- ordered Hf0.5Zr0.5O2 (space group Pc), substitutional Y on the Zr site adjacent to substitutional Al on the Zr site, polar orthorhombic phase, Hf and Zr in alternate (001) planes, charge -1, spin 1/2, about C1 symmetry, nucleus: Hf with 7 O at 2.06 to 2.32 Å, 3.58 Å from the atom with the most spin: PBEsol on HSE06 geometries (remark: this charge is never the stable one; the isotropic part lacks core polarization) isotropic ¹⁷⁷Hf hyperfine coupling a -5.60 MHz, axial ¹⁷⁷Hf hyperfine coupling b (A∥ = a + 2b) 0.36 MHz
- Pca2_1 ZrO2:Sr with 3.12% Sr on the cation sublattice and 1.56% compensating plus 3.12% uncompensated V_O on the O sublattice, stress-free, one quasi-random Zr31SrO61 cell: r²SCAN+rVV10 mean Bader charge of Sr 1.59 e, mean Bader charge of Zr 2.61 e, mean Bader charge of O -1.35 e
- aqueous cleavage of the Si-O bond of Si(OH)3-OGe(OH)3 (a cluster model of SiGe's oxide) by OH⁻ with N(CH3)4⁺, 3 further explicit waters, etchant at 1 mol/L, its parts already together, associative path: PBE0-D3(BJ)/SMD//B3LYP-D4 (remark: this method missed its lab check) Gibbs energy barrier at 25 °C (largest rise from the reactants or any minimum reached first) 48.9 kJ/mol, log10 of the Eyring rate per bond in s⁻¹ (25 °C, 1 mol/L of preassociated etchant) 4.2
- (101)-oriented α-cristobalite SiO2 with a single-silanol surface concentration of 4.9 × 10¹⁴ cm⁻², C atom (in C2H7O3Si; bonded to 3 H and O; one of 2 alike) of the adsorbed product of the step O-Si(nPr)(OMe)2* + H2O → O-Si(OH)(OMe)2* + C3H8 (earlier: Si(nPr)(OMe)3 binds at O-H and loses OMe as MeOH), coverage 0.61 per nm²: r²SCAN ΔSCF on r²SCAN+rVV10 geometries (remark: not checked against measurements; the product may have lower forms) core-level C 1s binding-energy shift (relative to C bonded to 3 H and O in gaseous Si(nPr)(OMe)3, a mean over 3 such atoms) -0.04 eV, initial-state part of the C 1s shift (relative to C bonded to 3 H and O in gaseous Si(nPr)(OMe)3, a mean over 3 such atoms) 0.54 eV, final-state (screening) part of the C 1s shift (relative to C bonded to 3 H and O in gaseous Si(nPr)(OMe)3, a mean over 3 such atoms) -0.58 eV
- sapphire (Al2O3), substitutional Ta on the Al site, charge -3, spin 1/2, about C1 symmetry, nucleus: O with 3 Al at 1.80 to 2.10 Å and 1 Ta at 2.15 Å, 2.15 Å from the atom with the most spin: DD-PBE0 on HSE06 geometries (remark: this charge is never the stable one) isotropic ¹⁷O hyperfine coupling a -15.7 MHz, axial ¹⁷O hyperfine coupling b (A∥ = a + 2b) -6.57 MHz, quadrupole coupling eQVzz/h of ¹⁷O 2.84 MHz, net spin on the atom (in its Voronoi cell) 0.056 electrons
- SiH2(NEt2)2 adsorbed on chlorinated rutile TiO2(110), with 2.6 terminal Cl and 2.6 bridging Cl per nm², coverage 0.44 per nm², intact: r²SCAN+rVV10 (remark: the gap nearly closes, so it's sensitive to the cell and method; at best metastable, as a reacted form is lower in r2SCAN+rVV10) shortest bond from adsorbate H to surface Ti 2.23 Å, largest change in Si-H bond length on adsorption 0.031 Å, largest change in C-N bond length on adsorption 0.010 Å
- GaN, substitutional Sc on the Ga site adjacent to substitutional Fe on the Ga site, charge +1, spin 2, about C1 symmetry, nucleus: N with 1 Fe at 1.94 Å and 3 Ga at 1.96 to 1.97 Å, 1.94 Å from the atom with the most spin, mean of 2 alike: r²SCAN on HSE06 geometries quadrupole coupling eQVzz/h of ¹⁴N -0.81 MHz, net spin on the atom (in its Voronoi cell) 0.178 electrons
- third intermediate in the aqueous cleavage of the Si-O bond of Si(NH2)2(OH)-OSiH3 (a cluster model of silicon oxynitride) by F⁻ with NH4⁺, 3 further explicit waters, etchant at 1 mol/L, its parts already together, associative path; at this point: adduct: ωB97M-V/SMD//B3LYP-D4 Si-O Wiberg bond order (bond to the leaving group) 0.57, intrinsic atomic orbital charge on the central Si 1.82 e, intrinsic atomic orbital charge on the leaving O -1.04 e, Si-F Wiberg bond order (new bond) 0.45
- amorphous-phase CaMgSi2O6, one H2O molecule, at one cell's bottleneck, centred 1.93 Å from the nearest atom of the undisturbed glass, closest contact H to O 1.53 Å, at the transition state: r²SCAN+rVV10 (remark: a learned potential made the glass; bonds of the glass change; for the intact gas, which may also react with the glass; a lower path may be missing) Bader charge of the molecule -0.10 e, longest bond length in the molecule 1.022 Å, largest displacement of an atom of the glass 1.09 Å, strain energy of the glass 1.48 eV
- zincblende Si0.5Ge0.5 (space group F-43m), substitutional Pd on the Si site, an ordered alloy, charge +1, spin 1/2, about C3v symmetry: r²SCAN on HSE06 geometries (remark: sensitive to the k-mesh) net spin on all the Ge atoms 0.54 electrons, net spin on all the Pd atoms 0.19 electrons, net spin on all the Si atoms 0.27 electrons
- reaction SiH3CH3* → SiH2CH3* + H* on Si-terminated PtSi(011) (axes b < a < c) precovered with 4.4 PF3 per nm², 1.58 nm² cell: rev-vdW-DF2 (remark: this method missed its lab check on clean surfaces' barriers; the layer rearranges into a lower form than its reference; the layer has a lower arrangement that the search missed; counts from the reactant's rearranged layer; the search may have missed a lower arrangement of the layer) activation barrier from the adsorbed reactant 0.62 eV
- a-InGaZnO (In:Ga:Zn = 4:1:1), Ga atom (bonded to 4 O; 3.10 Å from the defect) at interstitial H (charge -1; as a hydroxyl; nearest metals Zn at 2.4 Å, In at 2.7 Å, In at 3.1 Å, Ga at 3.1 Å and Ga at 3.2 Å): HSE06 on r²SCAN geometries (remark: such values missed their lab check; a learned potential made the glass; it may ionize in a larger cell; metals trap two of the electrons, and in HSE06 such forms are almost never as stable as charge +1; includes a lasting rearrangement of the glass) quadrupole coupling C_Q of ⁷¹Ga 20.7 MHz
- O vacancy with added H and OH near the interface of nitrided SiO2 on the polar faces of 4H-SiC, 0.9 Å into the amorphous SiO2 from interface 1, the Si face, (0001), of 4H-SiC against nitrided SiO2: r2SCAN (remark: one site in one model; a lower structure may be missing; the same calculation in HSE06 missed its lab check) transition level above valence band of 4H-SiC (+2/0) 0.60 eV
- 4H-SiC(0001), with one OH on each top Si atom, reaction O-H* + ZnEt2 → O-ZnEt* + C2H6 (first ligand exchange), 0.98 nm² cell: HSE06-D3(BJ)//r²SCAN+rVV10 with a ωB97M-V cluster correction (remark: not checked against measurements; on the hexagonally stacked one of this polytype's two terraces) adsorption energy before reaction (negative if bound) -0.54 eV, reaction energy (from the separated reactants to the separated products) -1.83 eV, reaction energy (from the separated reactants to the adsorbed products, before desorption) -2.09 eV, desorption energy of the gaseous product 0.26 eV
- gaseous Zn(allyl)2, name: bis(allyl)zinc: r²SCAN-D4//ωB97X-D3(BJ) (remark: not checked against measurements) adiabatic electron affinity 0.25 eV, anion vertical detachment energy 0.93 eV
- CH3CHI/Ru(0001) (methylcyclopentadienyl precoverage 1.9 nm⁻²), 1.59 nm² cell: rev-vdW-DF2 (remark: an adsorbed state may be short-lived) shortest bond from adsorbate H to surface Ru 2.00 Å, shortest bond from adsorbate I to surface Ru 2.77 Å, longest C-H bond length within the adsorbate 1.21 Å, C-C bond length within the adsorbate 1.44 Å, C-I bond length within the adsorbate 2.17 Å